DFT results

ωB97M-V/SMD//B3LYP-D4 gives the aqueous cleavage of the Si-N bond of Si(NH2)3-NHSiF3 (a cluster model of silicon nitride) by water (helped by H3PO4) (3 further explicit waters, etchant at 1 mol/L, associative path) (remark: this method missed its lab check; probably overstates the barrier, as another protonated group would leave first; ωB97M-V's Si-N barriers are far below those from measured etch rates) a gas-phase electronic contribution to ΔG‡ at 25 °C of 207.4 kJ mol⁻¹, a continuum solvation contribution to the Gibbs energy of activation at 25 °C of -67.8 kJ mol⁻¹, a vibrational zero-point term in the activation Gibbs energy at T = 25 °C of -17.8 kJ mol⁻¹, a thermal enthalpy contribution to ΔG‡ at 25 °C of 1.8 kJ mol⁻¹ and a -TΔS term in the Gibbs free energy barrier at 25 °C of -5.7 kJ mol⁻¹.

ωB97M-V/SMD//B3LYP-D4 gives the aqueous cleavage of the Al-N bond of Al(OH)2(H2O)-NHAl(OH)2(H2O) (a cluster model of AlN) by F⁻ (3 further explicit waters, etchant at 1 mol/L, a path on which the metal first binds the new group) (remark: this method missed its lab check; the metal has fewer neighbors than in many solids, so may react far more easily than its film; the metal may hold too few waters; ωB97M-V's barriers on metals are below measured ones; forms with a further bridge, which can be much lower, were left out) a gas-phase electronic contribution to ΔG‡ at 25 °C of 47.8 kJ mol⁻¹, a continuum solvation contribution to the Gibbs energy of activation at 25 °C of 7.3 kJ mol⁻¹, a vibrational zero-point term in the activation Gibbs energy at T = 25 °C of -6.3 kJ mol⁻¹, a thermal enthalpy contribution to ΔG‡ at 25 °C of -1.7 kJ mol⁻¹ and a -TΔS term in the Gibbs free energy barrier at 25 °C of 4.4 kJ mol⁻¹.

ωB97M-V/SMD//B3LYP-D4 predicts that the reaction of the F⁻ anion with SiHF₂–GeH₃ (model compound for SiGe) that cleaves the Si–Ge linkage in water (3 further explicit waters, etchant at 1 mol/L, associative path) (remark: this method missed its lab check; ωB97M-V's barriers for Ge and SiGe are far above those from measured etch rates) has a gas-phase electronic contribution to ΔG‡ at 25 °C of 68.8 kJ mol⁻¹, a continuum solvation contribution to the Gibbs energy of activation at 25 °C of -30.1 kJ mol⁻¹, a vibrational zero-point term in the activation Gibbs energy at T = 25 °C of -1.0 kJ mol⁻¹, a thermal enthalpy contribution to ΔG‡ at 25 °C of -4.5 kJ mol⁻¹ and a -TΔS term in the Gibbs free energy barrier at 25 °C of 10.1 kJ mol⁻¹.

ωB97M-V/SMD//B3LYP-D4 predicts that the cleavage of the Ge–O bond by aqueous OH⁻ in the GeCl₃-OGeH₃ cluster model of GeO₂ (3 further explicit waters, etchant at 1 mol/L, associative path) (remark: this method missed its lab check) has a gas-phase electronic contribution to ΔG‡ at 25 °C of 67.9 kJ mol⁻¹, a continuum solvation contribution to the Gibbs energy of activation at 25 °C of -21.4 kJ mol⁻¹, a vibrational zero-point term in the activation Gibbs energy at T = 25 °C of -5.7 kJ mol⁻¹, a thermal enthalpy contribution to ΔG‡ at 25 °C of -6.4 kJ mol⁻¹ and a -TΔS term in the Gibbs free energy barrier at 25 °C of 14.3 kJ mol⁻¹.

ωB97M-V/SMD//B3LYP-D4 gives H₂PO₄⁻-assisted hydrolysis of the Si–N bond in Si(NH₂)₃-NHSiH₃ (a silicon nitride cluster model) in aqueous solution (3 further explicit waters, etchant at 1 mol/L, associative path) (remark: this method missed its lab check; another path, with a much lower barrier, may be taken instead; ωB97M-V's Si-N barriers are far below those from measured etch rates) a gas-phase electronic contribution to ΔG‡ at 25 °C of 143.6 kJ mol⁻¹, a continuum solvation contribution to the Gibbs energy of activation at 25 °C of -168.3 kJ mol⁻¹, a vibrational zero-point term in the activation Gibbs energy at T = 25 °C of 10.1 kJ mol⁻¹, a thermal enthalpy contribution to ΔG‡ at 25 °C of 0.5 kJ mol⁻¹ and a -TΔS term in the Gibbs free energy barrier at 25 °C of 49.9 kJ mol⁻¹.

ωB97M-V/SMD//B3LYP-D4 predicts that the aqueous cleavage of the Zn-O bond of Zn(OH)(H2O)2-OZn(OH)(H2O)2 (a cluster model of an oxide of In, Ga, Zn or Sn, such as IGZO or ITO) by HF2⁻ with NH4⁺ (3 further explicit waters, etchant at 1 mol/L, its parts already together, a path on which the metal first binds the new group) (remark: this method missed its lab check; the metal has fewer neighbors than in many solids, so may react far more easily than its film; the metal may hold too few waters; ωB97M-V's barriers on metals are below measured ones; forms with a further bridge, which can be much lower, were left out) has a gas-phase electronic contribution to ΔG‡ at 25 °C of 33.6 kJ mol⁻¹, a continuum solvation contribution to the Gibbs energy of activation at 25 °C of 2.6 kJ mol⁻¹, a vibrational zero-point term in the activation Gibbs energy at T = 25 °C of -0.9 kJ mol⁻¹, a thermal enthalpy contribution to ΔG‡ at 25 °C of -2.5 kJ mol⁻¹ and a -TΔS term in the Gibbs free energy barrier at 25 °C of 5.2 kJ mol⁻¹.

ωB97M-V/SMD//B3LYP-D4 predicts that the aqueous cleavage of the Ge-H bond of GeF3-H by HF (3 further explicit waters, etchant at 1 mol/L, associative path) (remark: this method missed its lab check; ωB97M-V's barriers for Ge and SiGe are far above those from measured etch rates) has a gas-phase electronic contribution to ΔG‡ at 25 °C of 113.7 kJ mol⁻¹, a continuum solvation contribution to the Gibbs energy of activation at 25 °C of -84.7 kJ mol⁻¹, a vibrational zero-point term in the activation Gibbs energy at T = 25 °C of 3.2 kJ mol⁻¹, a thermal enthalpy contribution to ΔG‡ at 25 °C of -0.8 kJ mol⁻¹ and a -TΔS term in the Gibbs free energy barrier at 25 °C of 52.7 kJ mol⁻¹.

ωB97M-V/SMD//B3LYP-D4 gives aqueous Si-N bond scission in Si(NH₂)₂(OH)-N(SiH₃)₂ (a cluster representing silicon nitride) by HF in the presence of H₃O⁺ (3 further explicit waters, etchant at 1 mol/L, its parts already together, associative path) (remark: this method missed its lab check; probably overstates the barrier, as another protonated group would leave first; ωB97M-V's Si-N barriers are far below those from measured etch rates) a gas-phase electronic contribution to ΔG‡ at 25 °C of 45.0 kJ mol⁻¹, a continuum solvation contribution to the Gibbs energy of activation at 25 °C of 0.9 kJ mol⁻¹, a vibrational zero-point term in the activation Gibbs energy at T = 25 °C of -7.7 kJ mol⁻¹, a thermal enthalpy contribution to ΔG‡ at 25 °C of -5.3 kJ mol⁻¹ and a -TΔS term in the Gibbs free energy barrier at 25 °C of 10.8 kJ mol⁻¹.

ωB97M-V/SMD//B3LYP-D4 predicts that the aqueous cleavage of the Zr-O bond of Zr(OH)3-OZr(OH)3 (a cluster model of ZrO2) by H2O2 (keeping its O-O bond) (3 further explicit waters, etchant at 1 mol/L, a path on which the metal first binds the new group) (remark: this method missed its lab check; the metal has fewer neighbors than in many solids, so may react far more easily than its film; the metal may hold too few waters; ωB97M-V's barriers on metals are below measured ones; forms with a further bridge, which can be much lower, were left out) has a gas-phase electronic contribution to ΔG‡ at 25 °C of 115.9 kJ mol⁻¹, a continuum solvation contribution to the Gibbs energy of activation at 25 °C of -65.7 kJ mol⁻¹, a vibrational zero-point term in the activation Gibbs energy at T = 25 °C of 4.3 kJ mol⁻¹, a thermal enthalpy contribution to ΔG‡ at 25 °C of -2.7 kJ mol⁻¹ and a -TΔS term in the Gibbs free energy barrier at 25 °C of 5.9 kJ mol⁻¹.

ωB97M-V/SMD//B3LYP-D4 predicts that the aqueous cleavage of the Si-O bond of SiF3-OB(OH)3⁻ (a cluster model of borosilicate glass) by HF2⁻ (3 further explicit waters, etchant at 1 mol/L, associative path) (remark: this method missed its lab check; continuum solvation is poor at so high a charge) has a gas-phase electronic contribution to ΔG‡ at 25 °C of 157.5 kJ mol⁻¹, a continuum solvation contribution to the Gibbs energy of activation at 25 °C of -198.0 kJ mol⁻¹, a vibrational zero-point term in the activation Gibbs energy at T = 25 °C of 16.6 kJ mol⁻¹, a thermal enthalpy contribution to ΔG‡ at 25 °C of -2.8 kJ mol⁻¹ and a -TΔS term in the Gibbs free energy barrier at 25 °C of 60.6 kJ mol⁻¹.

ωB97M-V/SMD//B3LYP-D4 predicts that the aqueous cleavage of the Si-Si bond of SiH2(OH)-SiH2CH3 (a cluster model of carbon-doped silicon) by HF (3 further explicit waters, etchant at 1 mol/L, associative path) (remark: this method missed its lab check) has a gas-phase electronic contribution to ΔG‡ at 25 °C of 84.2 kJ mol⁻¹, a continuum solvation contribution to the Gibbs energy of activation at 25 °C of -32.0 kJ mol⁻¹, a vibrational zero-point term in the activation Gibbs energy at T = 25 °C of 4.7 kJ mol⁻¹, a thermal enthalpy contribution to ΔG‡ at 25 °C of 0.4 kJ mol⁻¹ and a -TΔS term in the Gibbs free energy barrier at 25 °C of 45.8 kJ mol⁻¹.

ωB97M-V/SMD//B3LYP-D4 predicts that aqueous Si-N bond scission in Si(NH₂)₃-NHSiH₃ (a cluster representing silicon nitride) by HF in the presence of H₃O⁺ (3 further explicit waters, etchant at 1 mol/L, its parts already together, associative path) (remark: this method missed its lab check; probably overstates the barrier, as another protonated group would leave first; another path, with a much lower barrier, may be taken instead; ωB97M-V's Si-N barriers are far below those from measured etch rates) has a gas-phase electronic contribution to ΔG‡ at 25 °C of 30.7 kJ mol⁻¹, a continuum solvation contribution to the Gibbs energy of activation at 25 °C of 28.7 kJ mol⁻¹, a vibrational zero-point term in the activation Gibbs energy at T = 25 °C of -5.6 kJ mol⁻¹, a thermal enthalpy contribution to ΔG‡ at 25 °C of -1.8 kJ mol⁻¹ and a -TΔS term in the Gibbs free energy barrier at 25 °C of 3.9 kJ mol⁻¹.